r2SCAN+rVV10 run on perovskite strontium ferrate(IV) (remark: doubtful) finished: electronic DOS in a window of about ±0.4 eV centered on the Fermi energy = 0.154 states/eV per atom, spin polarization near the Fermi level = -0.92 %
DFT-HSE06 run on monoclinic Sn₄Si₃Ge₅ [Cm, monoclinic] finished: electronic DOS in a window of about ±0.4 eV centered on the Fermi energy = 0.036 states/eV per atom
optB88-vdW run on tetragonal CoAl₂ [P4/mmm, tetragonal] finished: electronic DOS in a window of about ±0.4 eV centered on the Fermi energy = 0.446 states/eV per atom
SOGGA run on tetragonal Mg₉In₂Al [P4/mmm, tetragonal], Cd_Mg defect (site 1 of 4), site fraction 1/36 finished: electronic DOS in a window of about ±0.4 eV centered on the Fermi energy = 0.394 states/eV per atom
vdW-DF-cx run on hexagonal Co₂Al₅ [P6₃/mmc, hexagonal], Ge_Al defect (next to 10 Al and 3 Co), site fraction 1/20 finished: electronic DOS in a window of about ±0.4 eV centered on the Fermi energy = 0.289 states/eV per atom
DFT (LDA) run on tetragonal iron disilicide (FeSi₂) [P4/mmm, tetragonal], Mn_Si defect, site fraction 1/16 finished: electronic DOS in a window of about ±0.4 eV centered on the Fermi energy = 0.401 states/eV per atom, spin polarization near the Fermi level = 9.92 %, cell spin magnetic moment = 4.134 μ_B, maximum site-projected spin moment = 3.448 μ_B
DFT-r2SCAN run on tetragonal SrCuO₂, Al_Cu defect, 25% Al-doped (remark: doubtful: the average over energy may be far from the value at the Fermi level itself, and can even change the other way) finished: electronic DOS in a window of about ±0.4 eV centered on the Fermi energy = 0.128 states/eV per atom
DFT-PBEsol run on orthorhombic TiRh₆Al₅ [Cmmm, orthorhombic], neutral V_Al defect (site 1 of 3), supercell of 36 atoms finished: electronic DOS in a window of about ±0.4 eV centered on the Fermi energy = 0.317 states/eV per atom
DFT-PBEsol run on Ti2AlN [P63/mmc], Li substituting for Al, 1 in 8 finished: electronic DOS in a window of about ±0.4 eV centered on the Fermi energy = 0.499 states/eV per atom
DFT-r2SCAN run on cubic Ti₆Ir₇Al₁₆ [Fm3̄m, cubic], neutral V_Ir defect (site 2 of 2), supercell of 29 atoms finished: electronic DOS in a window of about ±0.4 eV centered on the Fermi energy = 0.481 states/eV per atom
LAK run on tetragonal CaPtPdAl₂ [P4/nmm, tetragonal], neutral Al_Pt defect, supercell of 40 atoms finished: electronic DOS in a window of about ±0.4 eV centered on the Fermi energy = 0.443 states/eV per atom
r2SCAN+SOC run on rhombohedral Na₂AgPbCl₆ [R3, rhombohedral], F_Cl defect (site 2 of 2), site fraction 1/24 (remark: doubtful: the cells may differ in a second way, such as a distortion that only some of them made, so their differences needn't come from the stated change) finished: electronic DOS in a window of about ±0.4 eV centered on the Fermi energy = 0.252 states/eV per atom
DFT-PBEsol run on tetragonal ordered Cu₇In₀.₅Ga₀.₅ [P4/mmm, tetragonal] finished: electronic DOS in a window of about ±0.4 eV centered on the Fermi energy = 0.298 states/eV per atom
DFT-PBEsol run on monoclinic Co₂Ni₂CuRu₂ [Pm, monoclinic] finished: electronic DOS in a window of about ±0.4 eV centered on the Fermi energy = 1.341 states/eV per atom, spin polarization near the Fermi level = -1.48 %, maximum site-projected spin moment = 1.694 μ_B, excess enthalpy over a mechanical mixture of R3m Co₂Ni₂Cu₃ and R3m Co₂Ni₂Ru₃ = 62.33 meV atom⁻¹
DFT-HSE06 run on tetragonal CaPtCuGa₂ [I4̄m2, tetragonal] finished: electronic DOS in a window of about ±0.4 eV centered on the Fermi energy = 0.385 states/eV per atom
DFT (LDA) run on tetragonal Ca₂Ag₅Zn₂ [P4/mmm, tetragonal], Au_Zn defect, site fraction 1/8 finished: electronic DOS in a window of about ±0.4 eV centered on the Fermi energy = 0.389 states/eV per atom
r2SCAN+SOC run on TaAl7 [Fm-3m], Pb substituting for Al (next to 10 Al and 2 Ta), 1 in 56 finished: electronic DOS in a window of about ±0.4 eV centered on the Fermi energy = 0.566 states/eV per atom
DFT-r2SCAN run on triclinic GeSiC [P1, triclinic], neutral Si_C defect (site 4 of 4), supercell of 48 atoms finished: electronic DOS in a window of about ±0.4 eV centered on the Fermi energy = 0.135 states/eV per atom
r2SCAN+SOC run on trigonal Co₂AlSi₂ [P3̄m1, trigonal], Sn_Si defect, site fraction 1/18 finished: electronic DOS in a window of about ±0.4 eV centered on the Fermi energy = 0.330 states/eV per atom
DFT-r2SCAN run on tetragonal CaZrFe₄Si₄ [P4/mmm, tetragonal], Al_Si defect (5-fold site), site fraction 1/16 (remark: doubtful: it relaxed to a cell whose proportions differ from the given one's by over 8%) finished: electronic DOS in a window of about ±0.4 eV centered on the Fermi energy = 0.463 states/eV per atom, spin polarization near the Fermi level = -4.40 %, cell spin magnetic moment = 39.17 μ_B, maximum site-projected spin moment = 2.581 μ_B
OFR2 run on PtSi2 [Pnnm], Sn substituting for Pt, 1 in 8 finished: electronic DOS in a window of about ±0.4 eV centered on the Fermi energy = 0.277 states/eV per atom
HISS run on beta-molybdenum digermanide [I4/mmm, tetragonal] finished: electronic DOS in a window of about ±0.4 eV centered on the Fermi energy = 0.078 states/eV per atom
DFT-HSE06 run on tetragonal SrCa₂Zn₂ [P4/mbm, tetragonal], Cd_Ca defect, 6.25% Cd-doped finished: electronic DOS in a window of about ±0.4 eV centered on the Fermi energy = 0.606 states/eV per atom
DFT-r2SCAN run on tetragonal Zr₂Pd₉Zn [P4/mmm, tetragonal], Sc_Zr defect, site fraction 1/4 finished: electronic DOS in a window of about ±0.4 eV centered on the Fermi energy = 0.525 states/eV per atom
DFT (LDA) run on tetragonal TaIr₄Al₅ [P4/mmm, tetragonal], In_Al defect (site 2 of 3), site fraction 1/20 finished: electronic DOS in a window of about ±0.4 eV centered on the Fermi energy = 0.287 states/eV per atom
DFT-PBEsol run on hexagonal SrCo₃B₂ [P6/mmm, hexagonal], neutral V_Sr defect, supercell of 36 atoms finished: electronic DOS in a window of about ±0.4 eV centered on the Fermi energy = 0.630 states/eV per atom
DFT (LDA) run on Hf4Nb2C3N3 [P2/m], neutral C interstitial, 24-atom cell finished: electronic DOS in a window of about ±0.4 eV centered on the Fermi energy = 0.282 states/eV per atom
DFT (LDA) run on tetragonal V₅B₂P [I4/mcm, tetragonal] finished: electronic DOS in a window of about ±0.4 eV centered on the Fermi energy = 0.382 states/eV per atom
DFT-HSE06 run on cubic potassium copper fluoride, neutral V_Cu defect, supercell of 40 atoms finished: electronic DOS in a window of about ±0.4 eV centered on the Fermi energy = 0.231 states/eV per atom
HSEsol run on tetragonal MgPt₆Bi [P4/mmm, tetragonal], neutral V_Mg defect, supercell of 32 atoms finished: electronic DOS in a window of about ±0.4 eV centered on the Fermi energy = 0.460 states/eV per atom
DFT-PBEsol run on hexagonal Ta₄SnC₂As [P6̄m2, hexagonal], neutral Sn_As defect, supercell of 32 atoms finished: electronic DOS in a window of about ±0.4 eV centered on the Fermi energy = 0.396 states/eV per atom
OFR2 run on orthorhombic Nb₉NiPt₁₇ [Imm2, orthorhombic] finished: electronic DOS in a window of about ±0.4 eV centered on the Fermi energy = 0.577 states/eV per atom